[N12] monoclinic InGaSSe2 [Cc] (remark: doubtful: it includes the strain energy of another functional's geometry): energy of mixing from In2SSe2 and Ga2SSe2 in the I41md structure = -1.814 meV/atom